Calculated properties

B₅₀Na₂O₁₈Si₅ (P1) by r²SCAN+rVV10 => ρ_calc 2.61 g/cm3, signed distance to the hull of all other phases (positive above) 38 meV atom⁻¹, cohesive energy (E_coh) 6.41 eV per atom
Ti-V-Al compound TiVAl₆ (P4/mmm) by DFT-PBE => ρ_calc 3.53 g/cm3, signed distance to the hull of all other phases (positive above) 2 meV atom⁻¹, cohesive energy (E_coh) 4.25 eV per atom, density of states at the Fermi level 0.35 per eV per atom
cesium potassium copper antimonide (CsK₂Cu₃Sb₂) (R-3m) by DFT-r2SCAN => ρ_calc 4.46 g/cm3, cohesive energy (E_coh) 2.70 eV per atom
potassium nickel chloride (K₂NiCl₆) (P4/mmm) by r²SCAN+rVV10 => ρ_calc 2.07 g/cm3, signed distance to the hull of all other phases (positive above) 79 meV atom⁻¹, cohesive energy (E_coh) 3.02 eV per atom
BrF₃Ge (Cmc2₁) by rev-vdW-DF2 => ρ_calc 3.20 g/cm3, signed distance to the hull of all other phases (positive above) 4 meV atom⁻¹
K4PbO4 (P-1) by DFT-PBE => ρ_calc 3.49 g/cm3, cohesive energy (E_coh) 3.31 eV per atom
BCsHgO₃ (P-6) by r²SCAN+rVV10 => ρ_calc 5.66 g/cm3, signed distance to the hull of all other phases (positive above) 100 meV atom⁻¹, cohesive energy (E_coh) 4.42 eV per atom
Th-Ni-Hg compound ThNi₄Hg (F-43m) by DFT-r2SCAN => ρ_calc 12.35 g/cm3, cohesive energy (E_coh) 4.49 eV per atom, density of states at the Fermi level 0.418 per eV per atom
EuIrGaSn (Amm2) by DFT-r2SCAN => ρ_calc 10.16 g/cm3, signed distance to the hull of all other phases (positive above) 31 meV atom⁻¹, cohesive energy (E_coh) 4.51 eV per atom, density of states at the Fermi level 0.71 per eV per atom
B₂Be₂O₅ (Ima2) by DFT-r2SCAN => ρ_calc 2.62 g/cm3, cohesive energy (E_coh) 6.55 eV per atom
O₁₂Si₃Sr₃Y₂ (Ia-3d) by DFT-r2SCAN => ρ_calc 4.49 g/cm3, signed distance to the hull of all other phases (positive above) 19 meV atom⁻¹, cohesive energy (E_coh) 6.50 eV per atom
ClNO (Pnma) by r²SCAN+D4 => ρ_calc 1.79 g/cm3, signed distance to the hull of all other phases (positive above) 117 meV atom⁻¹